Task: estimate the rev-vdW-DF2 result for Br atom adsorbed on Mo(110) at a N precoverage of 8.0 nm⁻² (1.12 nm² cell) (remark: this method missed its lab check on clean surfaces).
Answer: ΔE_ads (negative for stable adsorption) -2.95 eV and change in E_ads with respect to the pristine surface (positive = less strongly bound) 1.10 eV

Task: estimate the DD-r2SCAN result for the point defect Al_Si in sinoite (Si₂N₂O) (net spin 1 μB at charge 0 and 0 μB at charge -1) (remark: the carrier changes its orbital on the way; from an extrapolated curve; such barriers missed their lab check, and real ones can be far lower).
Answer: classical h⁺ capture barrier (CCD curve crossing, q_initial = -1) 0.09 eV

Q: What does B2GP-PLYP-D3(BJ)//ωB97X-D3(BJ) give for the process WFCl₂(g) + e⁻ → WCl₂(g) + F⁺(g) + 2e⁻ (remark: not checked against measurements; a ground state's spin is unsure)?
A: The 0 K thermochemical threshold energy is 23.12 eV.

Q: What does HSE06 give for F on O's site in amorphous Ga-Zn oxide (Ga:Zn = 5:1) (at an O site originally bonded to Ga at 1.82 Å, Ga at 1.84 Å, Ga at 1.95 Å) (remark: a learned potential made the glass; not checked against measurements; one site in one model; may include the glass's own relaxation; the ion has left its site, so it's more like an interstitial near a neutral vacancy)?
A: The transition level (+1/-1) below E_c is 0.13 eV.

Q: What does scalar-relativistic r2SCAN give for an isolated pair of neutral In and Pt atoms (lowest electronic state found)?
A: The E(HOMO) at a distance of 1.5 Å is -4.33 eV, the E(HOMO) at a distance of 1.6 Å is -4.59 eV, the E(HOMO) at a distance of 1.8 Å is -4.88 eV, the E(HOMO) at a distance of 2 Å is -5.03 eV and the E(HOMO) at a distance of 2.2 Å is -4.83 eV.

Task: estimate the LC-ωPBE-D3(BJ)/SMD//B3LYP-D4 result for the aqueous cleavage of the Si-C bond of Si(OH)3-C≡CH (a cluster model of a low-k film, as made or after a plasma) by acid hydrolysis with H3O⁺ (3 further explicit waters, etchant at 1 mol/L, an alternative to the lowest path found, associative path) (remark: this method missed its lab check; probably too high, as the hydronium must stay beside the bond).
Answer: activation free energy at 25 °C (largest rise from the reactants or any earlier minimum) 157.9 kJ/mol

Task: estimate the r2SCAN ΔSCF on r2SCAN+rVV10 geometries result for an N atom (in C4H12NSi; bonded to 2 C and Si, and to Al of the surface) of reacted SiH3(NEt2) (split into C4H12NSi (on Al and O) and H (on Al)) on clean α-Al₂O₃(0001) surface (coverage 0.73 per nm²) (remark: not checked against measurements; other products may be lower).
Answer: core-level N 1s binding-energy shift (relative to N bonded to 2 C and Si in gaseous SiH3(NEt2)) 0.49 eV, initial-state part of the N 1s shift (relative to N bonded to 2 C and Si in gaseous SiH3(NEt2)) 1.57 eV and final-state (screening) part of the N 1s shift (relative to N bonded to 2 C and Si in gaseous SiH3(NEt2)) -1.08 eV

Q: What does r2SCAN+rVV10 give for RuO4 adsorbed on a full inhibitor layer of aniline (bound by aniline → C6H6N* + ½ H2; 1.9 per nm²) on bare Ru(0001) (1.57 nm² cell)?
A: The shortest distance from the molecule's O to the surface's Ru is 1.93 Å, the z-position of the precursor Ru relative to the top heavy atom of the undisturbed layer is 0.3 Å and the sum of the Bader net atomic charges over the adsorbed molecule is -1.76 e.

Q: What does LC-ωPBE-D3(BJ)/SMD//B3LYP-D4 give for the transformation of Sb(OH)₂(OSb(OH)₂) into P(O)(OH)₂(OSb(OH)₂) by aqueous H₃PO₄ with Sb(OH)₃ as the by-product (undissociated molecules at 1 mol/L in pure water, no explicit solvent) (remark: checked against only a few measurements)?
A: The ΔG of reaction (25 °C) is -24.0 kJ/mol.

Task: estimate the ωB97M-V//ωB97X-D3(BJ) result for Br atom loss from gas-phase PtOBr⁻ to give PtO⁻ (remark: not checked against measurements).
Answer: dissociation energy (T = 0 K) 4.22 eV

Q: What does PBE0-D3(BJ)//ωB97X-D3(BJ) give for the gas-phase dissociative ionization e⁻ + HfCpBr3 → HfBr3 + Cp⁺ + 2 e⁻ (remark: not checked against measurements)?
A: The 0 K thermochemical threshold energy is 12.74 eV.

Q: What does PBEsol ΔSCF on r2SCAN+rVV10 geometries give for a Cl atom (bonded to Si of the surface) of reacted SiMeCl3 (split into CH3Cl2Si (on Si) and Cl (on Si)) on Si(100)-p(2×2) (clean, buckled dimers) (coverage 0.85 per nm²) (remark: its lab check passed, but had no case like this; other products may be lower)?
A: The Cl 2p3/2 BE (vs. E_vac of the adsorbate-free surface, one-point calibration to experiment) is 204.02 eV.

Task: estimate the r²SCAN result for the AlNi (1 1 1) surface [No. 221] (16.5 Å slab, relaxed in the 1×1 cell, cut between atomic planes 0.83 Å apart, with Ni outermost on one side and Al on the other).
Answer: WF (on the side cut with Ni outermost) 4.47 eV and WF (on the side cut with Al outermost) 4.36 eV

Task: estimate the r2SCAN+rVV10 result for polar orthorhombic (Pca21) ZrO₂ with Al on 12.5% of the cation sites and Nb on 12.5% of the cation sites (stress-free, one quasi-random Zr24Al4Nb4O64 cell, single domain, axis 1 the long one and 3 along the polarization as counted from fluorite).
Answer: clamped-ion contribution to the piezoelectric constant e33 0.53 C/m2, e33 (internal-strain contribution) -2.36 C/m2 and unrelaxed-ion elastic constant C33 440 GPa

Task: estimate the PBE0-D3(BJ)//ωB97X-D3(BJ) result for the gas-phase dissociation Mg(NEt2)(OH) → Mg(OH) + NEt2 (remark: not checked against measurements).
Answer: bond dissociation energy at 0 K 2.80 eV

Task: estimate the PBEsol on r2SCAN+rVV10 geometries result for polar orthorhombic Pca2₁ HfO₂ with Gd on an Hf site paired with a vacant O site at the 180° domain wall on (010) (with the tetragonal pattern kept and the polar layers in register, charge +1, defect at (0, 0, 0) and (0.25, -0.25, 0.25) of the non-polar parent's cell, 3-fold O site, one defect per 53 Å² of wall) (remark: not checked against measurements; uncorrected for its images' field, which can attract the wall; the defect changes its form as the wall passes).
Answer: absolute difference in defect energy between the two domains 0.077 eV

Q: What does r²SCAN give for an unsupported 1.12-nm-thick nanosheet with (111) faces, made of CoSi₂ [No. 225] (11 atomic layers, both faces Si-terminated and cut 1.53 Å above the next Si layer) (remark: not checked against measurements)?
A: The E − E_bulk per atom (0 K, μ of excess atoms set to that of diamond-cubic Si) is 0.289 eV/atom and the surface energy per nominal area at 0 K (excess atoms referenced to diamond-cubic Si) is 2.09 J/m².

Q: What does RPBE//rev-vdW-DF2 give for the reaction SiHCl2* → SiHCl* + Cl* on Si-terminated MnP-type RhSi(011) (axes b < a < c)?
A: The reaction barrier measured from the adsorbed reactant is 0.06 eV.

Task: estimate the RPBE-D3//r2SCAN+rVV10 result for NO(ads) on a-SiO₂, OH site density 4.1 /nm² (coverage 0.69 per nm², intact) (remark: the same calculation in r2SCAN+rVV10 missed its lab check; one small patch, and a learned potential made the glass; the surface is metastable, as it has a lower form).
Answer: binding energy to the surface (negative if bound) -0.26 eV

Task: estimate the DD-RSH-CAM result for H on O's site in cubic Y2O3 [Ia-3] (remark: this charge state isn't settled).
Answer: H–Y nearest-neighbour bond length for charge -2 2.30 Å and distance of the H atom from the lattice site, charge -2 2.33 Å

Q: What does r2SCAN+rVV10 give for the reaction Ru(tmm)(CO)3 → Ru(tmm)(CO)2* + CO (Ru(tmm)(CO)3 = tricarbonyl(trimethylenemethane)ruthenium) at a full inhibitor layer of trichloro(propyl)silane (bound by Si(nPr)Cl3 + H* → SiC3H7Cl2* + HCl; 2.6 per nm²) on non-crystalline Si₃N₄ with 4.3 surface NH₂ and 4.3 surface NH per square nanometer (1.16 nm² cell) (remark: not checked against measurements; its edge-sharing tetrahedra may be unusually reactive; one patch of a glass that a learned potential made; the slab has a lower form)?
A: The ΔE_r for forming the adsorbed products from the non-interacting reactants is 1.23 eV and the energy of the separated products relative to the separated reactants is 1.40 eV.

Q: What does LAK on r2SCAN geometries give for an O atom (bonded to 1 In, 1 Ga and 1 Zn at 1.85 to 2.08 Å) in low-density a-InGaZnO₄ model with ρ = 4.75 g·cm⁻³ (defect-free, quenched sample 4) (remark: such values missed their lab check; a learned potential made the glass)?
A: The C_Q (e²qQ/h) of ¹⁷O is 4.89 MHz.

Q: What does ωB97M-V//ωB97X-D3(BJ) give for the gas-phase dissociation Si(NMe2)(OMe)2⁺ → Si(OMe)2 + NMe2⁺ (remark: not checked against measurements; a ground state's spin is unsure; the ion is taken intact, though it has a lower isomer)?
A: The dissociation energy (T = 0 K) is 5.07 eV.

Task: estimate the HSE06 (partly with r2SCAN force constants) + T-matrix result for the point defect Au_Si in 4H-SiC (4H polytype, hexagonal (h) Si site, charge -1, 2 unpaired electrons) (remark: not checked against measurements; the defect's scattering is probably a little low; a weak resonance can come from the cell's size; leaves out scattering by the defect's spin or reorientation; from a small supercell, whose images affect the defect strongly; the force constants are rough).
Answer: resonance frequency for phonon scattering 2.6 THz